Calculations on the reaction O-H* + Sn(OMe)4 → O-Sn(OMe)3* + MeOH (first ligand exchange) on hydroxylated bixbyite In2O3(111), with 3.4 bridging OH per nm² (1.78 nm² cell) with r²SCAN+rVV10 yield a Sn-O bond length of the newly formed bond in the product of 1.93 angstrom.
With r²SCAN-D4//ωB97X-D3(BJ), we obtain for the gas-phase ion-pair formation e⁻ + Nb(tBu)F4 → Nb(tBu)F3⁺ + F⁻ + e⁻ (remark: not checked against measurements) a thermochemical threshold Eth(0 K) of 9.01 eV.
With HSE06 ΔSCF on r²SCAN+rVV10 geometries, we obtain for a W atom (in C6O5W; bonded to 6 C, and to Ga of the surface) of reacted W(CO)6 (split into C6O5W (on Ga and N) and O (on Ga)) on clean (10-10)-oriented GaN surface (θ = 1.01 nm⁻²) (remark: its lab check passed, but had no case like this; its calibration, in a metal, may not carry over; other products may be lower; less sure for a transition metal in a compound) a BE(W 4f7/2) relative to E_vac of the surface prior to adsorption (single-line experimental calibration) of 36.49 eV.
With PBEsol + harmonic transition-state theory on rescaled r²SCAN geometries and vibrations, we obtain for migration of the I interstitial in Mo (Im-3m, #229) (remark: not checked against measurements; the small cell strains the interstitial, raising its energy; the small cell strains the saddle, raising its energy; most of the impurity would be trapped at vacancies, so a measured diffusivity would be lower) a log10 of the diffusion coefficient in m²/s at 100 °C of -15.8, a log10 of the diffusion coefficient in m²/s at 400 °C of -12.3, a log10 of the diffusion coefficient in m²/s at 800 °C of -10.7, an Arrhenius activation energy Ea of diffusion at 400 °C of 0.58 eV and a common logarithm of the diffusion frequency factor D₀ in m²/s at 400 °C of -8.0.
With rev-vdW-DF2, we obtain for the band of the symmetric Hf-N stretch of N bonded to two C and Hf (mixed with the rock of CH3 bonded to N; symmetric N-C stretch of CH3 bonded to N; one mode per cell) at the reacting site after the step Hf(NMe2)4 → Hf(NMe2)3* + NMe2* on clean p(2×2)-reconstructed Ge(100) surface with asymmetric dimers (simulation cell of 1.3 nm²) (remark: the product may have lower forms) an average length of the stretching bonds of 2.010 angstrom.
With r²SCAN on r²SCAN+rVV10 geometries, we obtain for a surface Si atom (bonded to 2 O and C, and to N of the adsorbate; 1.5 Å below the adsorbate-free surface's top heavy atom) beside adsorbed atomic N on amorphous SiO2 with 4.1 Si-CH3 per nm² (coverage 0.69 per nm²) (remark: one small patch, and a learned potential made the glass; at best metastable, as a reacted form is lower; a bond of the surface opens) an initial-state Bader charge of Si (no core hole) of 3.06 e and a q_Bader(Si) with the core hole (hole charge included) of 2.83 e.
With PBEsol on HSE06 geometries, we obtain for a Be_Ga-V_As pair in AsGa (spin-1/2 center with charge +1, near-Cs symmetry) (remark: this charge is never the stable one) a total arsenic spin population of 0.28 electrons, a total beryllium spin population of 0.04 electrons and a total gallium spin population of 0.68 electrons.
Calculations on the gas-phase ligand exchange Co(CH2CHCH2)(CO)3 + BCl3 → CoCl(CO)3 + BCl2CH2CHCH2 with ωB97M-V//ωB97X-D3(BJ) (ωB97X-V for some structures) yield an Eckart tunneling correction factor for the highest transition state on the singlet pathway at 100 °C of 1, an Eckart tunneling correction factor for the highest transition state on the singlet pathway at 200 °C of 1, an Eckart tunneling correction factor for the highest transition state on the singlet pathway at 300 °C of 1 and an Eckart tunneling correction factor for the highest transition state on the singlet pathway at 400 °C of 1.
Calculations on CH3* → CH2* + H* over Al/Rh-terminated RhAl(110) already carrying 7.9 CH3/nm² (A = 1.01 nm²) with harmonic transition-state theory on r²SCAN+rVV10//rev-vdW-DF2 (remark: the same calculation in rev-vdW-DF2 missed its lab check on clean surfaces' barriers) yield a base-10 logarithm of the forward reaction rate constant in s⁻¹ at 200 °C of 4.9, a base-10 logarithm of the forward reaction rate constant in s⁻¹ at 300 °C of 6.3, a base-10 logarithm of the forward reaction rate constant in s⁻¹ at 400 °C of 7.3 and a common logarithm of the rate constant of the back reaction in s⁻¹ per site, at 300 °C and unit coverages of 5.9.
With DD-r²SCAN, we obtain for an Au_Si-Ga_Si pair in Si (lowest-energy structure taken separately for each charge) (remark: the spin is unsure) a (0/-) level relative to the valence band maximum of 0.68 eV, a pressure coefficient of ε(0/-1) − EV of -3 meV/GPa and a pressure coefficient of EC − ε(0/-1) of -14 meV/GPa.
With binary-encounter-Bethe (BEB) theory on Hartree-Fock orbitals with an ωB97M-V threshold, we obtain for gaseous Mn(SiH3)(CO)5 (name: pentacarbonyl(silyl)manganese) (remark: not checked against measurements; its ionization threshold is unsure) a total electron ionization cross section at 70 eV of 19.0 Å², a total electron ionization cross section at 100 eV of 19.5 Å², a total electron ionization cross section at 200 eV of 16.8 Å², a total electron ionization cross section at 500 eV of 10.6 Å² and a total electron ionization cross section at 1000 eV of 6.60 Å².
Calculations on a S_O-H_i pair in monoclinic HfO2 (O site surrounded by 3 Hf atoms averaging 2.08 Å away, m_tot(q = +1) = 0 μB, m_tot(q = 0) = 1 μB) with HSE06 (remark: one charge is never the lowest (negative U); such values missed their lab check) yield a relaxation energy in charge state +1, from the equilibrium geometry of charge state 0 of 0.97 eV, a HR factor, q = +1, starting at the q = 0 geometry of 25, an effective phonon energy at charge +1, +1/0 configuration coordinate of 31 meV and an effective phonon energy at charge 0, +1/0 configuration coordinate of 28 meV.
With HSE06 on r²SCAN geometries, we obtain for an O atom (bonded to 3 In and 1 Zn; 3.69 Å from the defect) at an O vacancy (charge +2; the missing O was bonded to 2 In and 1 Zn; nearest metals Zn at 2.2 Å, In at 2.3 Å, In at 2.4 Å, Zn at 2.7 Å and In at 3.0 Å) in amorphous multicomponent oxide with In, Ga and Zn cations in a mole ratio of 3:1:2 (remark: such values missed their lab check; a learned potential made the glass; includes a lasting rearrangement of the glass) a nuclear quadrupole coupling constant C_Q of ¹⁷O of -1.54 MHz.
With r2SCAN, we obtain for N on O's site next to a vacancy of O in rhombohedral LaAlO3 (R-3c) (in its lowest form at each charge) (remark: not checked against measurements) a (0/-) level relative to the valence band maximum of 3.36 eV.
Calculations on the homogeneous gas reaction in which SiH(CH2CH3)(CH3)2 and Zn(C2H5)2 swap ligands to yield SiH(CH2CH3)2(CH3) and Zn(C2H5)(CH3) with ωB97M-V//ωB97X-D3(BJ) (remark: not checked against measurements) yield an activation enthalpy at 298 K relative to the separated reactants on the singlet surface of 181.9 kJ/mol.
With PBEsol ΔSCF on HSE06 geometries, we obtain for a Si atom (bonded to 4 O at 1.57 to 1.75 Å; 2.6 Å from the defect's centre; 1.1 Å into the amorphous SiO2 from the interface) at an O vacancy (charge +2; 1.9 Å into the amorphous SiO2 from the interface) in a stack of (001)-oriented monoclinic HfO2 on amorphous SiO2 (remark: atoms' shifts narrowly missed their lab check; one small model of the interface; includes a wider rearrangement of the stack; the frozen core made Si's shifts 12% too large in test molecules) a defect-induced shift in the Si 2p binding energy of the same atom of 1.21 eV, an initial-state component of the Si 2p CLS vs. the same atom in the defect-free cell of 1.32 eV and a final-state term of ΔEB(Si 2p) relative to the same atom in the defect-free model of -0.11 eV.
With transition-state theory with Eckart tunneling on ωB97M-V//ωB97X-D3(BJ), we obtain for the gas-phase oxidative addition Cu(hfac) + N2H4 → Cu(hfac)(NH2)2 (hfac: hexafluoroacetylacetonate) (remark: this method missed its lab check on rates; spin-contaminated; may be far slower at low pressure; the pair may be trapped as a complex) a log₁₀ of the rate coefficient in cm³ molecule⁻¹ s⁻¹ at 100 °C in the high-pressure limit of -19.6, a log₁₀ of the rate coefficient in cm³ molecule⁻¹ s⁻¹ at 200 °C in the high-pressure limit of -18.5, a log₁₀ of the rate coefficient in cm³ molecule⁻¹ s⁻¹ at 300 °C in the high-pressure limit of -17.8 and a log₁₀ of the rate coefficient in cm³ molecule⁻¹ s⁻¹ at 400 °C in the high-pressure limit of -17.2.
Calculations on the gas-phase protolysis Sc(NH2)Br2 + NH3 → Sc(NH2)2Br + HBr with collision-limit rate theory on ωB97M-V//ωB97X-D3(BJ) (remark: this method missed its lab check on rates; no saddle was found, and the real rate may be far lower; the pair may be trapped as a complex) yield an upper bound on log10 k_HPL at 100 °C (k in cm³/molecule/s) of -24.1, an upper bound on log10 k_HPL at 200 °C (k in cm³/molecule/s) of -20.9, an upper bound on log10 k_HPL at 300 °C (k in cm³/molecule/s) of -18.7 and an upper bound on log10 k_HPL at 400 °C (k in cm³/molecule/s) of -17.2.
With r²SCAN ΔSCF, we obtain for an O atom (neighbours Ga at 1.88 Å (which has 4 O), Ga at 2.01 Å (5 O), In at 2.16 Å (5 O), In at 2.45 Å (5 O); 1.63 Å from the defect) at an O vacancy (charge +2; the missing O was bonded to 2 In and 1 Ga; nearest metals In at 2.1 Å, Ga at 2.2 Å, In at 2.5 Å, In at 2.9 Å and In at 3.1 Å) in a-In-Ga-O (cation ratio In:Ga = 1:2) (remark: not checked against measurements; a learned potential made the glass; includes a lasting rearrangement of the glass; without the cell's charged background, about 0.2 eV higher per unit of positive charge) a core-electron binding energy shift ΔCEBE of O 1s from the O mean in the defect-free film of 0.52 eV.
With transition-state theory on RPBE with PBEsol's prefactor, we obtain for a single Au adatom at a B step (with a triangular microfacet) of Zr(0001) (remark: the same calculation in r2SCAN+rVV10 missed its lab check on barriers; the program warned about an electronic state; the slab's magnetism may be an artefact) a k_terrace per path for hopping (T = 25 °C) of 8.8e+09 s⁻¹ and a k_terrace per path for hopping (T = 100 °C) of 2.4e+10 s⁻¹.
With r²SCAN+rVV10//rev-vdW-DF2, we obtain for the reaction Cu(iPr-amd)* → Cu(CH3CH(CH3)NC(CH3)NC(CH3)CH3)* + H* on Al/Cu-terminated θ-CuAl2(101) (iPr-amd: N,N'-diisopropylacetamidinate) (remark: this method puts whole depositions too far uphill) a ΔE of reaction with adsorbates at infinite separation of 0.61 eV.
With r²SCAN+rVV10 on rescaled rev-vdW-DF2 geometries, we obtain for Ti in place of one Si atom 5.6 Å below the Si-terminated ZrSi2(021) surface (axes c < a < b, Ti relaxes off the site) (remark: the same calculation in rev-vdW-DF2 missed its lab check on pure metals) a substitutional formation energy E_form (Ti supplied by solid titanium, Si removed to solid silicon) of 1.06 eV.
Calculations on CH3CHCHC(CH3)O(a) → CH3CCHC(CH3)O(a) + H(a) on the Al-terminated (100) face of NiAl with r²SCAN+rVV10//rev-vdW-DF2 (remark: the same calculation in rev-vdW-DF2 missed its lab check) yield a forward activation barrier from the adsorbed reactant of 1.33 eV and an ETS − E(gas-phase reactant) of -2.32 eV.
With r²SCAN+rVV10, we obtain for the etch step (*Si)GeH3 → *SiH + GeH2(g) (GeH2 leaving; once the site has reacted with 2 H2) on Si0.5Ge0.5(100)-2×1 with one H saturating the dangling bond of each dimer atom (site: Ge, initial bonds (Å): H 1.53, H 1.53, H 1.54, Si 2.40, bonds broken: 1.53 and 2.40 Å, cell area: 1.22 nm²) (remark: may include the relief of strain in an etched pit; one random arrangement of the alloy) a change in perpendicular dipole moment per cell from the starting surface to the end of the step (positive towards the vacuum, any evolved gas removed) of 0.03 e Å.